[HSE06-D3(BJ)//r2SCAN+rVV10] bare MgO(100), reaction MgCl2* + CO(g) → MgCl2(CO)* at a top Mg atom (originally bonded to 5 O), 1.41 nm² cell (remark: not checked against measurements; a state may be metastable): reaction energy of the ligand's uptake = 0.19 eV